Simulation summary

* Ga3P2Sb in I-4m2, tetragonal, biaxial ε_∥ = +0.8%, (001) plane: r²SCAN unit-cell edge length a 4.046 Å, unit-cell parameter c 16.91 Å, ρ_calc 4.713 g/cm^3, mean nearest-neighbor separation 2.438 Å, minimum first-shell distance around Sb 2.590 Å, longest Sb bond length in the first coordination shell 2.590 Å
* GaTaY in P4/nmm, tetragonal: WC D(E) averaged from about 0.2 eV below to about 0.2 eV above E_F 0.695 states/eV per atom
* NbHfAgO5 in C2/c, monoclinic: HSE calculated energy band gap 3.82 eV
* Co8Ru in I4/mmm, tetragonal: LDA (remark: doubtful: it includes the strain energy of another functional's geometry) ΔE_f 0.16 eV atom⁻¹